Calculated properties

1. ordered W₀.₅Mo₀.₅S₀.₅Se₁.₅ (Cm, no. 8): r²SCAN+rVV10 (remark: doubtful) conduction-band effective mass 0.56 m_e
2. β-Cu2HgI4 (I-42m), +2.4% uniaxial strain along [110]: GFN1-xTB (tight binding) conduction-band effective mass 0.25 m_e
3. In2GaAlN4 (P3m1), -2.4% uniaxial strain along [0001]: PBEsol conduction-band effective mass 0.10 m_e
4. La2TaNbO8 (P2), on the lattice of Lu2TaNbO8: vdW-DF2 conduction-band effective mass 2.04 m_e
5. Zn₂SiO₄-II, +1.2% uniaxial strain along [001]: PBE conduction-band effective mass 0.32 m_e
6. Pb₄HgS₅ (I4̄m2, no. 119): LDA conduction-band effective mass 0.58 m_e
7. TiWO₅ (Pmc2₁, no. 26): PBEsol conduction-band effective mass 0.98 m_e
8. HfSiN₂O (P2₁, no. 4), on the lattice of GeSiN2O: PBE (remark: doubtful) conduction-band effective mass 2.28 m_e
9. Ca₂SrTi₃O₉ (Amm2, no. 38), -4.5% uniaxial strain along [100]: PBE conduction-band effective mass 0.73 m_e
10. SnCdO2 (P4mm): LDA conduction-band effective mass 0.32 m_e
11. high cristobalite (SiO₂), at 1.5 GPa: PBE conduction-band effective mass 0.59 m_e; vs measured: SiO2 (amorphous): electron mass 0.5 m_e (film, tunnelling effective mass, thermally grown thin oxide, Fowler-Nordheim tunnelling)
12. Li₂SeO₄ (Cmcm, no. 63), on the lattice of Li2SO4: PBEsol conduction-band effective mass 0.75 m_e
13. BiInSeTe₂, two-dimensional structure: rSCAN conduction-band effective mass 0.27 m_e
14. InBCO, sheet: PBEsol conduction-band effective mass 0.50 m_e
15. MgZn₅O₆ (Cm, no. 8), +1.6% biaxial strain in the (001) plane: LDA conduction-band effective mass 0.18 m_e
16. BaK2S2 (P-3m1): WC conduction-band effective mass 0.32 m_e
17. CuGaSSe (Cc, no. 9), +2.4% biaxial strain in the (100) plane: r²SCAN conduction-band effective mass 0.10 m_e
18. Ge3Si11 (Imm2), at 3 GPa: PBE conduction-band effective mass 0.28 m_e
19. ordered Sn₃Mg₀.₅Zn₀.₅O₄, two-dimensional structure, +2% biaxial strain in its plane: PBEsol conduction-band effective mass 0.48 m_e
20. ordered WSe₀.₂₅Te₁.₇₅ (P3m1, no. 156): rVV10 conduction-band effective mass 0.53 m_e
21. YAlN₂ (P6̄m2, no. 187): PBE+D3(BJ)-ATM+SOC conduction-band effective mass 0.14 m_e
22. TeF₄ (P2₁2₁2₁, no. 19), +3% shear strain between [001] and [010]: PBEsol+D3(BJ) conduction-band effective mass 1.14 m_e
23. rhombohedral BiAlO₃ (R3c, no. 161), +2.4% uniaxial strain along [0001], other dimensions held: GLLB-SC conduction-band effective mass 0.44 m_e
24. K3Cd2Cl7 (I4/mmm): LDA conduction-band effective mass 0.41 m_e